{"formula": "Sc6Sb2As3Te", "sg": "C2/m, #12", "case": "neutral Sc-on-Sb antisite, 36-site supercell", "xc": "DFT-r2SCAN", "average outward breathing displacement of the defect's nearest neighbours [Å]": 0.177, "maximum host-atom displacement Δr_max [Å]": 0.458}
{"formula": "InSc4Y3N8", "sg": "P-4m2, #115", "case": "neutral N vacancy defect (site 4 of 4), 32-site supercell", "xc": "DFT-r2SCAN", "average outward breathing displacement of the defect's nearest neighbours [Å]": 0.057, "maximum host-atom displacement Δr_max [Å]": 0.153}
{"formula": "Rh3HfGe2", "sg": "P63/mmc, #194", "case": "neutral Rh vacancy defect (14-fold site), 36-site supercell", "xc": "DFT-r2SCAN", "average outward breathing displacement of the defect's nearest neighbours [Å]": -0.021, "maximum host-atom displacement Δr_max [Å]": 0.080}
{"formula": "SnZnPdIr", "sg": "I-4m2, #119", "case": "neutral Zn-on-Ir antisite, 32-site supercell", "xc": "DFT-r2SCAN", "average outward breathing displacement of the defect's nearest neighbours [Å]": -0.003, "maximum host-atom displacement Δr_max [Å]": 0.140}
{"formula": "La12AgAl3", "sg": "P4/mmm", "case": "neutral La vacancy (site 2 of 5), 32-atom cell", "xc": "DFT-r2SCAN", "remark": "doubtful: the cell's symmetry or starting geometry may have kept it from a lower structure", "average outward breathing displacement of the defect's nearest neighbours [Å]": -0.174, "maximum host-atom displacement Δr_max [Å]": 0.268}
{"formula": "Rb2Po3", "sg": "Cc", "case": "neutral Rb vacancy (site 1 of 2), 30-atom cell", "xc": "DFT-PBEsol", "average outward breathing displacement of the defect's nearest neighbours [Å]": -0.004, "maximum host-atom displacement Δr_max [Å]": 0.180}
{"formula": "Zn2SeTe", "sg": "P3m1", "case": "neutral Zn vacancy (site 6 of 8), 48-atom cell", "xc": "DFT-r2SCAN", "average outward breathing displacement of the defect's nearest neighbours [Å]": -0.203, "maximum host-atom displacement Δr_max [Å]": 0.209}
{"formula": "MoV3Se8", "sg": "Pm", "case": "neutral V vacancy (site 1 of 3), 24-atom cell", "xc": "r2SCAN+rVV10", "average outward breathing displacement of the defect's nearest neighbours [Å]": 0.058, "maximum host-atom displacement Δr_max [Å]": 0.559}
{"formula": "Al2NP", "sg": "Pmn21, #31", "case": "neutral N vacancy defect, 32-site supercell", "xc": "DFT-r2SCAN", "average outward breathing displacement of the defect's nearest neighbours [Å]": 0.057, "maximum host-atom displacement Δr_max [Å]": 0.345}
{"formula": "Ni4ZrHf2Si4", "sg": "C2/m, #12", "case": "neutral Si vacancy defect (6-fold site), 33-site supercell", "xc": "DFT-r2SCAN", "average outward breathing displacement of the defect's nearest neighbours [Å]": -0.005, "maximum host-atom displacement Δr_max [Å]": 0.259}
{"formula": "TaMo4", "sg": "I4/mmm", "case": "neutral Mo-on-Ta antisite, 25-atom cell", "xc": "DFT-r2SCAN", "average outward breathing displacement of the defect's nearest neighbours [Å]": -0.020, "maximum host-atom displacement Δr_max [Å]": 0.020}
{"formula": "AlSrSi2", "sg": "P-3m1, #164", "case": "neutral Al vacancy defect, 32-site supercell", "xc": "DFT-r2SCAN", "average outward breathing displacement of the defect's nearest neighbours [Å]": -0.042, "maximum host-atom displacement Δr_max [Å]": 0.063}
{"formula": "CdPb3S4", "sg": "Imm2, #44", "case": "neutral S vacancy defect (next to 2 Cd and 3 Pb), 24-site supercell", "xc": "r2SCAN+rVV10", "average outward breathing displacement of the defect's nearest neighbours [Å]": -0.134, "maximum host-atom displacement Δr_max [Å]": 0.386}
{"formula": "MoV8Hf3", "sg": "Cm, #8", "case": "neutral vanadium vacancy defect (site 2 of 4), 36-site supercell", "xc": "DFT-r2SCAN", "average outward breathing displacement of the defect's nearest neighbours [Å]": 0.014, "maximum host-atom displacement Δr_max [Å]": 0.279}
{"formula": "Ni3TiSi4", "sg": "Pmc21, #26", "case": "neutral Si vacancy defect (site 4 of 4), 32-site supercell", "xc": "DFT-r2SCAN", "average outward breathing displacement of the defect's nearest neighbours [Å]": 0.018, "maximum host-atom displacement Δr_max [Å]": 0.143}
{"formula": "Ga3In5As4Sb4", "sg": "P1, #1", "case": "neutral As-on-Ga antisite (site 2 of 3), 32-site supercell", "xc": "DFT-r2SCAN", "average outward breathing displacement of the defect's nearest neighbours [Å]": 0.098, "maximum host-atom displacement Δr_max [Å]": 0.213}